| compound | case | theory | remark | result |
|---|---|---|---|---|
| amorphous HfO2 with 6.7 OH per nm² | surface O atom (bonded to Hf, and to Hf of the adsorbate; 0.1 Å below the adsorbate-free surface's top heavy atom) beside the adsorbed product of the step O-H* + O-Hf(C5H5)(NMe2)2* → (O)2Hf(C5H5)(NMe2)* + HNMe2 (earlier: HfCp(NMe2)3 binds at O-H and loses NMe2 as HNMe2), coverage 0.84 per nm² | PBEsol ΔSCF on r²SCAN+rVV10 geometries | its lab check passed, but had no case like this; one small patch, and a learned potential made the glass; the product may have lower forms | EB(O 1s) (adsorbate-free surface E_vac = 0, calibrated to one experimental line) 534.15 eV; O 1s binding energy shift relative to the substrate peak -0.36 eV |
| hydroxylated (1̄11) surface of monoclinic ZrO₂ with 4.5 bridging OH groups per nm² | surface O atom (bonded to H and Zr, and to Hf of the adsorbate; 0.3 Å above the adsorbate-free surface's top heavy atom) beside intact adsorbed Hf(NEtMe)4, coverage 0.75 × 10¹⁴ cm⁻² | r²SCAN ΔSCF on r²SCAN+rVV10 geometries | its lab check passed, but had no case like this; at best metastable, as a reacted form is lower; a bond of the surface opens | EB(O 1s) (adsorbate-free surface E_vac = 0, calibrated to one experimental line) 536.18 eV; O 1s binding energy shift relative to the substrate peak 1.52 eV; ΔBE_initial(O 1s) vs. substrate peak 0.66 eV; screening component of the substrate-referenced oxygen 1s binding-energy shift 0.86 eV |
| hydroxylated wurtzite ZnO(0001), with 5.6 bridging OH per nm² | surface O atom (bonded to H and Zn; accepting an H bond from O; 0.2 Å above the adsorbate-free surface's top heavy atom) beside the adsorbed product of the step O-H* + SnBr4 → O-SnBr3* + HBr, coverage 0.92 per nm² | r²SCAN ΔSCF on r²SCAN+rVV10 geometries | its lab check passed, but had no case like this; the slab has an unscreened polarization field; the slab's own field lowers the top's lines by roughly 0.2 eV against the substrate's; the product may have lower forms | EB(O 1s) (adsorbate-free surface E_vac = 0, calibrated to one experimental line) 534.29 eV; O 1s binding energy shift relative to the substrate peak 1.02 eV; ΔBE_initial(O 1s) vs. substrate peak -0.03 eV |
| (101) surface of α-cristobalite SiO₂ with a single-silanol density of 4.9 nm⁻² | surface O atom (bonded to H and Si, and to In of the adsorbate; 0.1 Å above the adsorbate-free surface's top heavy atom) beside intact adsorbed InMe2(OiPr), coverage 0.61 × 10¹⁴ cm⁻² | HSE06 ΔSCF on r²SCAN+rVV10 geometries | its lab check passed, but had no case like this; at best metastable, as a reacted form is lower | EB(O 1s) (adsorbate-free surface E_vac = 0, calibrated to one experimental line) 539.24 eV; O 1s binding energy shift relative to the substrate peak 1.29 eV |
| hydroxylated α-Al2O3(0001), with 5.1 terminal OH and 5.1 bridging OH per nm² | surface O atom (bonded to 3 Al; accepting an H bond from O; 2.4 Å below the adsorbate-free surface's top heavy atom) beside intact adsorbed MeOH, coverage 0.73 per nm² | r²SCAN ΔSCF on r²SCAN+rVV10 geometries | a bond of the surface opens | EB(O 1s) (adsorbate-free surface E_vac = 0, calibrated to one experimental line) 536.41 eV; O 1s binding energy shift relative to the substrate peak -0.11 eV; ΔBE_initial(O 1s) vs. substrate peak -0.29 eV; screening component of the substrate-referenced oxygen 1s binding-energy shift 0.18 eV |